Simulation summary

Cu3Se2S (space group Imm2) by r2SCAN+rVV10 → K_0 86 GPa
Fe2GeSi (space group P4/mmm) by PBEsol → K_0 231 GPa